Calculated properties

reaction Hf(NH2)Cp2Cl2* → Hf(HCl)Cp2(NH)Cl* on Hf/N-terminated HfN(100) / harmonic transition-state theory on r2SCAN+rVV10//rev-vdW-DF2 (remark: the same calculation in rev-vdW-DF2 missed its lab check on barriers; an adsorbate's ring lies on the surface, and has nearly left its metal; the path's real top is probably higher; only an estimate, as no saddle converged) / base-10 logarithm of the forward reaction rate constant in s⁻¹ at 200 °C: -14.5 / base-10 logarithm of the forward reaction rate constant in s⁻¹ at 300 °C: -9.7 / base-10 logarithm of the forward reaction rate constant in s⁻¹ at 400 °C: -6.4 / base-10 logarithm of the reverse reaction rate constant in s⁻¹ at 300 °C: 2.3
amorphous-phase As₂Se₃, one NH3 molecule, at one cell's lowest site, centred 2.76 Å from the nearest atom of the undisturbed glass, closest contact N to As 2.42 Å / PBE0-D3(BJ) on r2SCAN+rVV10 geometries (remark: not checked against measurements; a learned potential made the glass) / solution energy (relative to the free gas, negative if bound): -0.79 eV
the gas-phase dissociative ionization e⁻ + SnMe2(OMe)2 → SnMe(OMe)2 + CH3⁺ + 2 e⁻ / CCSD(T)//ωB97X-D3(BJ) (remark: not checked against measurements) / thermochemical threshold Eth(0 K): 12.76 eV
amorphous Ga-Zn oxide (Ga:Zn = 1:5), O atom (bonded to 1 Ga and 3 Zn; 2.74 Å from the defect) at an O vacancy holding two H (charge +2; as one H on metal and a hydroxyl; the missing O was bonded to 2 Ga and 1 Zn; nearest metals Ga at 1.7 Å, Zn at 2.0 Å, Ga at 2.9 Å, Zn at 3.0 Å and Ga at 3.3 Å) / r2SCAN (remark: such values missed their lab check; a learned potential made the glass) / ¹⁷O NMR quadrupolar coupling parameter C_Q: 2.45 MHz / ηQ: 0.11
aluminum at the coincidence-lattice interface between the (111) face of Ir and the (001) face of TiN, substituting on the most open Ir site, one solute atom per 1.02 nm², matched at 16:11 surface cells, rotated by 4.3°, TiN strained by 3.6% and 0.3% / r2SCAN (remark: not checked against measurements; an idealized interface, with no sites tried inside the TiN) / energy of the segregated solute minus that of the solute on a substitutional site in bulk Ir: -0.11 eV
monoclinic (P21/c) HfO2 with C on 1.56% of the anion sites and compensating vacancies on 1.56% of the O sites, stress-free, Hf32CO62 cell / HSE06 on r2SCAN+rVV10 geometries (remark: not checked against measurements) / ΔE_HOMO relative to the polar Pca2_1 phase, aligned at the anions: -0.03 eV / ΔE_CBM vs polar Pca21 phase (anion alignment): -0.15 eV
amorphous In-Ga-Zn oxide (In:Ga:Zn = 1:3:2), O atom (of a hydroxyl; neighbours Ga at 1.98 Å (which has 3 O), Ga at 2.14 Å (5 O), In at 2.26 Å (5 O); H at 0.973 Å; 0.97 Å from the defect) at interstitial H (charge -1; as a hydroxyl; nearest metals Ga at 2.4 Å, Ga at 2.7 Å, Ga at 2.7 Å, Zn at 2.7 Å and Zn at 2.7 Å) / LAK on r2SCAN geometries (remark: such values missed their lab check; a learned potential made the glass; metals trap two of the electrons, and in HSE06 such forms are almost never as stable as charge +1; includes a lasting rearrangement of the glass) / ¹⁷O NMR quadrupolar coupling parameter C_Q: -5.98 MHz / ηQ: 0.39
amorphous Al₂O₃ bearing 7.2 OH groups per square nanometer, N atom (in C8H25N4Zr; bonded to 2 C and Zr; one of 3 alike) of reacted Zr(NMe2)4 (turned into C8H25N4Zr (with H from the slab, on O)), coverage 0.45 per nm² / r2SCAN ΔSCF on r2SCAN+rVV10 geometries (remark: not checked against measurements; one small patch, and a learned potential made the glass; the surface is metastable, as it has a lower form; other products may be lower) / core-level shift (CLS) of N 1s relative to N with 2 C and one Zr as bonded neighbours in the isolated Zr(NMe2)4 molecule: -0.56 eV / initial-state contribution to the N 1s core-level shift relative to N bonded to 2 C and Zr in gas-phase Zr(NMe2)4: 0.05 eV / final-state (screening) part of the N 1s shift relative to N bonded to 2 C and Zr in gaseous Zr(NMe2)4: -0.61 eV